Rb2Na4O3 (P-3m1) / r²SCAN+rVV10 / density 3.17 g/cm³ / energy above competing phases 44 meV/atom / cohesive energy 2.90 eV/atom